{"compound": "Ag3MgY2", "space_group": "P-3m1", "method": "r²SCAN", "mass density [g/cm³]": 6.58, "E_hull (compound itself excluded from the hull) [meV per atom]": 13, "cohesive energy [eV per atom]": 3.38, "N(E_F) [per eV per atom]": 0.62}
{"compound": "PPt5Ti", "space_group": "P4/mmm", "method": "r²SCAN", "mass density [g/cm³]": 16.46, "E_hull (compound itself excluded from the hull) [meV per atom]": 4, "cohesive energy [eV per atom]": 5.92, "N(E_F) [per eV per atom]": 0.51}
{"compound": "Ba2LiPd", "space_group": "P6_3/mmc", "method": "vdW-DF3-opt2", "mass density [g/cm³]": 4.48, "E_hull (compound itself excluded from the hull) [meV per atom]": 24, "N(E_F) [per eV per atom]": 1.23}
{"compound": "α-SrCN2", "space_group": "Pnma", "method": "r²SCAN", "mass density [g/cm³]": 3.18, "E_hull (compound itself excluded from the hull) [meV per atom]": -416, "cohesive energy [eV per atom]": 5.73}
{"compound": "Ru2Si", "space_group": "Pnma", "expt.": "density = 9.75 g/cm³ (orthorhombic)", "method": "r²SCAN", "mass density [g/cm³]": 9.81, "E_hull (compound itself excluded from the hull) [meV per atom]": 39, "cohesive energy [eV per atom]": 6.15, "N(E_F) [per eV per atom]": 0.73}
{"compound": "CoSe8Ti4", "space_group": "C2/m", "method": "r²SCAN", "mass density [g/cm³]": 5.51, "E_hull (compound itself excluded from the hull) [meV per atom]": -2, "cohesive energy [eV per atom]": 4.56, "N(E_F) [per eV per atom]": 0.35}
{"compound": "HIn2Ti6", "space_group": "Fm-3m", "method": "r²SCAN", "mass density [g/cm³]": 5.91, "E_hull (compound itself excluded from the hull) [meV per atom]": 5, "cohesive energy [eV per atom]": 4.17, "N(E_F) [per eV per atom]": 0.77}
{"compound": "β-As2Te3", "space_group": "R-3m", "expt.": "As2Te3 (monoclinic, C2/m): density = 6.25 g/cm³", "method": "vdW-DF-cx", "mass density [g/cm³]": 6.46, "E_hull (compound itself excluded from the hull) [meV per atom]": -11, "N(E_F) [per eV per atom]": 0.01}